DFT results

bare CoSi2(111) slab whose topmost trilayer is Si–Co–Si, surface Si atom (bonded to 2 Co and Si, and to O of the adsorbate; 0.1 Å above the adsorbate-free surface's top heavy atom) beside adsorbed atomic O, θ = 0.91 nm⁻² / PBEsol ΔSCF on r2SCAN+rVV10 geometries (remark: its lab check passed, but had no case like this; a bond of the surface opens) / core-level Si 2p3/2 binding energy (from the Fermi level, calibrated to one measured line): 99.51 eV / core-level Si 2p3/2 binding-energy shift (relative to the substrate's own line): -0.07 eV
amorphous InGaZnO4 quenched at 3 K/ps, O atom (bonded to 1 Ga and 3 Zn; 2.87 Å from the defect) at an O vacancy (charge 0; the missing O was bonded to 1 Ga and 3 Zn; nearest metals Ga at 1.6 Å, Zn at 1.8 Å, Zn at 1.8 Å, Zn at 3.1 Å and Ga at 3.4 Å) / r2SCAN (remark: not checked against measurements; a learned potential made the glass; with the core hole its sign may differ) / initial-state O 1s binding-energy shift (relative to its element's mean in the defect-free film): 0.04 eV / initial-state O 1s binding-energy shift (relative to the same atom without the defect): -0.09 eV
conversion of surface-bound cyclo[C(CH)CHCHCHCH] to cyclo[C(C)CHCHCHCH] by O adatoms, with OH* as co-product, on Ir(111) / RPBE//rev-vdW-DF2 (remark: not checked against measurements) / reaction energy (each species adsorbed separately): 0.27 eV
pristine α-Al2O3(0001), W atom (in F4W; bonded to 4 F, and to 3 O of the surface) of reacted WF6 (split into F4W (on Al and O) and 2 × F (on Al)), θ = 0.73 nm⁻² / PBEsol ΔSCF on r2SCAN+rVV10 geometries (remark: its lab check passed, but had no case like this; its calibration, in a metal, may not carry over; other products may be lower; less sure, as electrons probably drifted into a level that the hole pulls down; functionals disagree widely; less sure for a transition metal in a compound) / core-level W 4f7/2 binding energy (from the vacuum level of the adsorbate-free surface, calibrated to one measured line): 41.68 eV
bare monoclinic HfO2(001), surface Hf atom (bonded to 5 O, and to O of the adsorbate; 0.9 Å below the adsorbate-free surface's top heavy atom) beside intact adsorbed EtOH, coverage 0.95 per nm² / PBEsol ΔSCF on r2SCAN+rVV10 geometries (remark: its lab check passed, but had no case like this; the surface is metastable, as it has a lower form; at best metastable, as a reacted form is lower; less sure for a transition metal in a compound) / core-level Hf 4f7/2 binding-energy shift (relative to the substrate's own line): 0.11 eV
As in place of one Nb atom 2.2 Å below the Nb(110) surface / rev-vdW-DF2 (remark: this method missed its lab check on pure metals) / substitution energy (As taken from gaseous AsH3 minus 3/2 H2, Nb returned to solid Nb): -1.39 eV / segregation energy (from the like site 4.6 Å deep, negative if this site is favored): 0.54 eV
HfO2/Si(001), O atom (bonded to 1 H at 0.96 Å and 3 Hf at 2.13 to 2.64 Å; bonded to the added H; 2.9 Å into the amorphous HfO2 from the interface) at interstitial H (charge +1; 2.2 Å into the amorphous HfO2 from the interface) in a stack / r2SCAN ΔSCF on HSE06 geometries (remark: atoms' shifts narrowly missed their lab check; one small model of the interface) / core-level O 1s binding-energy shift (relative to the mean line inside the amorphous HfO2 without the defect): 1.78 eV
amorphous In-Ga-Zn oxide (In:Ga:Zn = 1:3:6), O atom (of a hydroxyl; neighbours Ga at 1.89 Å (which has 4 O), Zn at 1.99 Å (4 O), Zn at 2.12 Å (5 O); H at 0.981 Å; 0.98 Å from the defect) at interstitial H (charge -1; as a hydroxyl; nearest metals Ga at 2.3 Å, Zn at 2.4 Å, Zn at 2.5 Å, Zn at 2.6 Å and Zn at 2.6 Å) / r2SCAN ΔSCF (remark: a learned potential made the glass; metals trap two of the electrons, and in HSE06 such forms are almost never as stable as charge +1; includes a lasting rearrangement of the glass; without the cell's charged background, about 0.2 eV higher per unit of positive charge) / core-level O 1s binding-energy shift (relative to its element's mean in the defect-free film): 1.75 eV
gas-phase protolysis Ir(EtCp)(chd) + CH3OH → Ir(CH3O)(chd) + EtCpH, EtCpH: 1-ethylcyclopentadiene, chd: 1,3-cyclohexadiene / PBE0-D3(BJ)//ωB97X-D3(BJ) (remark: the same calculation in ωB97M-V missed its lab check on activation energies; the saddle lies below the separated products; part of the path wasn't followed, so the barrier may be higher) / activation enthalpy at 298 K (from separated reactants, singlet path): 131.3 kJ/mol
amorphous mixed oxide of indium, gallium and zinc in the atomic proportions 1:1:2, O atom (bonded to 3 In and 1 Zn at 2.05 to 2.49 Å), defect-free, melt-quenched sample 5 / r2SCAN (remark: such values missed their lab check; a learned potential made the glass) / quadrupole coupling C_Q of ¹⁷O: 3.47 MHz / field-gradient asymmetry η: 0.67
cubic AlPdLi2 (space group #216) / RPBE (remark: not checked against measurements) / squared Drude plasma energy: 52.0 eV²
Ru, substitutional W / PBEsol (remark: this method missed its lab check) / relaxation volume: 2.3 Å³ / slope of the formation energy with tensile biaxial strain in the (001) plane: -62 meV/% / slope of the formation energy with tensile strain under uniaxial stress along [100]: -23 meV/%